Calculated properties

crystal, system, theory, remark, Ti 2p3/2 initial-state shift vs. Ti bound to 4 Cl in TiCl4(g) [eV]
hydroxyl-terminated MgO(111) with 13.1 bridging OH groups per square nanometer, "Ti atom (in Cl3Ti; bonded to 3 Cl, and to 3 O of the surface) of the adsorbed product of the step O-H* + TiCl4 → O-TiCl3* + HCl, coverage 1.09 per nm²", r²SCAN ΔSCF on r²SCAN+rVV10 geometries, not checked against measurements; the product may have lower forms; less sure for a transition metal in a compound, -3.38